Calculated properties

| formula | space group | system | functional | remark | result | lab value |
|---|---|---|---|---|---|---|
| tetragonal bismuth oxytelluride (103)/cubic aluminum arsenide (110) interface | - | - | r2SCAN+rVV10 | - | work of separation 1.15 J/m²; shortest distance across 1.72 Å; interface dipole -0.605 eV | - |
| Im-3m Nb(110) on R-3m NaInSe2(10-14) | - | - | r2SCAN+rVV10 | - | shortest distance across 2.54 Å; interface dipole 1.02 eV | - |
| orthorhombic tungsten diphosphide (010)/fcc nickel(100) interface | - | - | r2SCAN+rVV10 | - | work of separation 3.40 J/m²; shortest distance across 2.13 Å; contact potential -0.00748 eV | - |
| Pt(111) on Ga2O3(010) (β-gallia structure) | - | - | r2SCAN+rVV10 | this method failed a lab check: a work of adhesion's change between two substrates | work of separation 1.77 J/m²; work of adhesion (at most twice the metal's surface energy) 1.77 J/m²; contact angle 98.9 degrees | - |
| Hf5N4 (hafnium nitride) | I4/m | partner: Zn(0001), face: (0 0 1) | r2SCAN+rVV10 | - | work of adhesion to Zn(0001) by r2SCAN+rVV10 1.83 J/m²; wetting ratio with Zn(0001) by r2SCAN+rVV10 1.54; energy of the interface with Zn(0001) by r2SCAN+rVV10 0.68 J/m² | - |
| hexagonal SrAg5(0001) on top of tetragonal Ba2TiSi2O8(100) | - | - | r2SCAN+rVV10 with HSE06 band edges | this method failed a lab check: a barrier's change between two metals on one substrate | electron barrier 0.964 eV; hole barrier 4.90 eV | - |
| hexagonal molybdenum monocarbide (11-20)/tetragonal Zr3GeO8(101) interface | - | - | r2SCAN+rVV10 | - | shortest distance across 2.03 Å; interface dipole 0.492 eV | - |
| monoclinic molybdenum dioxide (100) on top of monoclinic zirconium triselenide (001), coincidence cell 2 | - | - | r2SCAN+rVV10 with HSE06 band edges | this method failed a lab check: a barrier's change between two metals on one substrate | electron barrier 0.226 eV; hole barrier 0.721 eV | - |
| P-3m1 MgCl2(0001) on 4H SiC(0001)A | - | - | r2SCAN+rVV10 | - | shortest distance across 3.18 Å | - |
| rhombohedral RbNdS2(0001)/hexagonal molybdenum diselenide (0001) interface | - | - | r2SCAN+rVV10 with HSE06 band edges | 4f levels left out | valence offset (film less substrate) 0.724 eV; conduction offset (film less substrate) 2.40 eV | - |
| silver in copper at 650 K | - | - | DFT (r2SCAN) | - | free energy of segregation to grain boundaries -0.363 eV; segregation energy at the deepest site -0.613 eV; volume added per dissolved atom 6.21 Å³ | - |
| cubic LaRh2(110)/cubic TiPtGe(110) interface | - | - | r2SCAN+rVV10 | - | shortest distance across 2.28 Å; interface dipole -0.319 eV | - |
| orthorhombic AlInN2(110) [wurtzite (10-10)]/orthorhombic BaPdS2(010) interface, coincidence cell 2 | - | - | r2SCAN+rVV10 | - | work of separation 1.60 J/m²; shortest distance across 2.52 Å; interface dipole 1.83 eV | - |
| Sc3InO (scandium indium oxide) | Pm-3m | - | DFT (r2SCAN) | - | density 5.06 g/cm³; energy above competing phases -25 meV/atom; cohesive energy 5.08 eV/atom; states at Fermi level 0.65 per eV per atom | - |
| cubic scandium trialuminide (111)/trigonal SrMg2As2(0001) interface | - | - | r2SCAN+rVV10 | this method failed a lab check: work of separation | work of separation 0.980 J/m² | - |
| rhombohedral LiPb(10-11)/tetragonal Cu2CdSiTe4(103) interface, coincidence cell 3 | - | - | r2SCAN+rVV10 | - | shortest distance across 2.63 Å; interface dipole -1.51 eV | - |
| ferroelectric orthorhombic hafnium oxide (210)/orthorhombic AlGaN2(100) [wurtzite (11-20)] interface | - | - | r2SCAN+rVV10 | - | work of separation 2.21 J/m²; shortest distance across 1.81 Å; interface dipole -0.263 eV | - |
| MgCu2-type ZrW2(111)/cubic ruthenium ditelluride (111) interface | - | - | r2SCAN+rVV10 | this method failed a lab check: work of separation | work of separation 3.77 J/m² | - |
| intermetallic Cu3Sn | Cmcm | - | DFT (r2SCAN) | - | energy of formation 0.03 eV per atom | Cu3Sn (ε): formation enthalpy -33 kJ/mol (298 K) |
| 1L bismuth oxyiodide in contact with zirconium silicon telluride | - | - | r2SCAN+rVV10 with HSE06 band edges | this method failed a lab check: a barrier's change between two contacts, against spectra | electron barrier 0.115 eV; hole barrier 1.94 eV | - |
| cubic boron arsenide (111)B/trigonal praseodymium oxysulfide (0001) interface | - | - | r2SCAN+rVV10 | - | work of separation 1.15 J/m²; shortest distance across 1.33 Å; interface dipole 2.42 eV | - |
| body-centered cubic tantalum(110)/marcasite-type nickel diantimonide (110) interface | - | - | r2SCAN+rVV10 | - | work of separation 3.41 J/m²; shortest distance across 2.56 Å; contact potential 0.194 eV | - |
| cubic Co2MnGa(110)/cubic germanium(110) interface | - | - | r2SCAN+rVV10 | - | shortest distance across 2.33 Å; interface dipole 0.227 eV | - |
| orthorhombic potassium cuprate(III) (110)/rhombohedral molybdenum disulfide (0001) interface | - | - | r2SCAN+rVV10 | - | work of separation 0.289 J/m²; shortest distance across 3.19 Å; interface dipole -0.863 eV | - |